Task: estimate the optB88-vdW//r²SCAN+rVV10 result for the reaction HfCl4 → HfCl3* + Cl* at a full inhibitor layer of octylphosphonic acid (bound by OctPO3H2 → PC8H18O3* + ½ H2; 5.4 per nm²), less one molecule per cell, on clean Cu(111) surface (in-plane cell area 1.48 nm²) (remark: not checked against measurements; the inhibitors move aside, over an unknown barrier; the reference layer relaxed to a lower form).
Answer: reaction energy from the separated reactants to the adsorbed products -0.78 eV

Task: estimate the transition-state theory on optB88-vdW//r²SCAN+rVV10 result for (cyclopentadienyl)trimethoxohafnium adsorbed on a full inhibitor layer of butanethiol (bound by BuSH → C4H9S* + ½ H2; 6.1 per nm²) on clean W(110) surface (1.48 nm² periodic slab, gas held at 10 Pa) (remark: not checked against measurements; with estimated vibrations).
Answer: log10 of the equilibrium site occupancy (fraction of sites) by the intact molecule at 250 °C, neglecting reactions -9.6

Task: estimate the HSE06-D3(BJ)//r²SCAN+rVV10 result for the reaction O-H* + Mo(PhEt)2 → O-Mo(PhEt)(PhEt·H)* (Mo(PhEt)2 = bis(ethylbenzene)molybdenum) on α-cristobalite SiO2(101) with 4.9 single silanols per nm² (1.63 nm² cell) (remark: r2SCAN+rVV10 missed its lab check on barriers; a lower path may exist).
Answer: transition-state energy relative to the adsorbed state 1.64 eV and saddle-point energy relative to the isolated reactants 0.52 eV

Task: estimate the rev-vdW-DF2//r²SCAN+rVV10 result for the reaction C4H9S* + H* → BuSH at a full inhibitor layer of butanethiol (bound by BuSH + OH* → C4H9S* + H2O; 3.8 per nm²) on hydroxylated monoclinic HfO2(-111) surface with 2.3 terminal and 2.3 bridging OH groups per nm² (in-plane cell area 1.31 nm²) (remark: r2SCAN+rVV10 missed its lab check on layers' densities and losses).
Answer: reaction energy to the adsorbed products 0.55 eV, reaction energy to the separated products 1.71 eV and energy required to desorb the gaseous product 1.15 eV

Task: estimate the transition-state theory on r²SCAN+rVV10 result for the reaction [C6H6O3P]* + Ru(tmm)(CO)3 → [C6H6O3P]Ru(tmm)(CO)2* + CO (Ru(tmm)(CO)3 = tricarbonyl(trimethylenemethane)ruthenium) at a full inhibitor layer of phenylphosphonic acid (bound by PhPO3H2 → PC6H6O3* + ½ H2; 4.5 per nm²) on clean TiN(100) (1.78 nm² periodic slab, gas held at 10 Pa) (remark: not checked against measurements; from a constrained structure, not a true saddle; its electronic state is in doubt; the final products' energy is unknown; with estimated vibrations).
Answer: lg(r_net / s⁻¹) per site, competing pathways excluded, T = 150 °C -64.9, lg(r_net / s⁻¹) per site, competing pathways excluded, T = 250 °C -53.0 and lg(r_net / s⁻¹) per site, competing pathways excluded, T = 350 °C -44.8

Q: What does r²SCAN+rVV10 give for the reaction [C4H9S]* + Al(iBu)3 → iBu* + [C4H9S]Al(iBu)2 (Al(iBu)3 = triisobutylaluminium) at a full inhibitor layer of butanethiol (bound by BuSH → C4H9S* + ½ H2; 5.7 per nm²), less one molecule per cell, on clean Ru(0001) surface (in-plane cell area 1.57 nm²) (remark: an inhibitor lifts off the surface, over an unknown barrier; an unconfirmed saddle)?
A: The Bader partial charge on the reacting Ru atom in the transition-state structure is 0.09 e, the Bader partial charge on the reacting S atom in the transition-state structure is -0.79 e, the Bader partial charge on the reacting Al atom in the transition-state structure is 2.29 e and the Bader partial charge on the reacting C atom in the transition-state structure is -0.49 e.